r²SCAN with a full core hole predicts that an O atom (neighbours Ga at 1.83 Å (which has 4 O), Zn at 1.90 Å (3 O), In at 2.08 Å (6 O); 2.93 Å from the defect) at an O vacancy (charge 0; the missing O was bonded to 2 Ga and 2 Zn; nearest metals Ga at 1.5 Å, Ga at 1.6 Å, Zn at 2.5 Å, Zn at 3.3 Å and Zn at 3.6 Å) in low-density amorphous InGaZnO4 (5.24 g/cm³) (spectrum broadened by 1 eV, photon energies calibrated using the experimental ZnO peak) (remark: such values missed their lab check; a learned potential made the glass) has a rising-edge energy at 0.25 Mb in the O K-edge absorption spectrum of 531.71 eV, a normalized first moment of the O K-edge XAS spectrum over 528–548 eV of 538.64 eV, a position of the 1st of 2 absorption peaks at the O K edge of 534.3 eV and an O K-edge absorption peak energy (2nd of 2 peaks) of 538.0 eV.